## wurtzite AlN [P63mc], Ca on Al's site next to Sc on Al's site, charge -1
r2SCAN results
remark: such values missed their lab check, which had only other elements
initial-state Al 2p binding-energy shift from the perfect crystal (one atom 2.7 Å from the defect's centre): -0.75 eV
initial-state Al 2p binding-energy shift from the perfect crystal (one atom 2.8 Å from the defect's centre): -0.74 eV
initial-state Al 2p binding-energy shift from the perfect crystal (one atom 3.8 Å from the defect's centre): -0.21 eV
initial-state Al 2p binding-energy shift from the perfect crystal (one atom 4.1 Å from the defect's centre): -0.44 eV
initial-state Al 2p binding-energy shift from the perfect crystal (mean over 2 atoms 4.4 Å from the defect's centre): -0.33 eV